First-principles data

| formula | case | functional | remark | result |
|---|---|---|---|---|
| amorphous form of In$_2$O$_3$ | In atom (bonded to 5 O; 3.16 Å from the defect) at an O vacancy (charge +2; the missing O was bonded to 3 In; nearest metals In at 2.5 Å, In at 2.9 Å, In at 3.2 Å, In at 3.6 Å and In at 3.8 Å) | HSE06 on r²SCAN geometries | such values missed their lab check, which had only other elements; a learned potential made the glass; includes a lasting rearrangement of the glass; the sign means little, as η is near 1 | ¹¹⁵In C_Q 350 MHz |
| amorphous InGaZnO$_4$ generated with a cooling rate of 270 K/ps | In atom (bonded to 5 O; to 6 O without the defect; 3.96 Å from the defect) at interstitial H (charge -1; as a hydroxyl; nearest metals Zn at 2.4 Å, Ga at 2.4 Å, Ga at 2.8 Å, Ga at 3.4 Å and Ga at 3.6 Å) | LAK on r²SCAN geometries | such values missed their lab check, which had only other elements; a learned potential made the glass; metals trap two of the electrons, and in HSE06 such forms are almost never as stable as charge +1; includes a lasting rearrangement of the glass | ¹¹⁵In C_Q 198 MHz |
| amorphous In-Ga-Zn oxide (In:Ga:Zn = 3:1:2) | In atom (bonded to 6 O; 3.79 Å from the defect) at an O vacancy holding one H (charge +1; as H on metal; the missing O was bonded to 1 In, 1 Ga and 2 Zn; nearest metals Zn at 2.0 Å, Zn at 2.0 Å, In at 2.5 Å, Ga at 2.9 Å and Ga at 3.2 Å) | HSE06 on r²SCAN geometries | such values missed their lab check, which had only other elements; a learned potential made the glass; the sign means little, as η is near 1 | ¹¹⁵In C_Q -312 MHz |
| a-InZnO (In:Zn = 1:3) | In atom (bonded to 6 O; 2.79 Å from the defect) at interstitial H (charge -1; as H on metal; nearest metals Zn at 1.6 Å, Zn at 1.7 Å, In at 2.7 Å, Zn at 2.7 Å and In at 2.8 Å) | DFT-r2SCAN | such values missed their lab check, which had only other elements; a learned potential made the glass; usually not the lowest form at this charge | ¹¹⁵In C_Q -84 MHz; quadrupolar asymmetry parameter η$_Q$ 0.84 |